First-principles data

Formula	Symmetry	System	Functional	Calculated direct band gap [eV]
AsSbSe2Te	R3m	sheet, 1 layer	LDA	0.878